Calculated properties

formula & space group & functional & remark & result \\
\hline
cubic SnPd$_7$ & Fm$\bar{3}$m & HSEsol & - & N(E) within ~0.2 eV of E$_F$ 0.721 states/eV per atom \\
tetragonal Al$_3$VMn$_2$ & P4/mmm & HSE06 & doubtful; without LO-TO splitting & top zone-centre optical mode 324 cm-1 \\
hexagonal Sc$_2$N & P6$_3$mc & r2SCAN+SOC & - & cell volume per atom 16.1 Å^3/atom \\
tetragonal NbTaMoC$_3$ & P4mm & AM05 & - & N(E) within ~0.4 eV of E$_F$ 0.440 states/eV per atom \\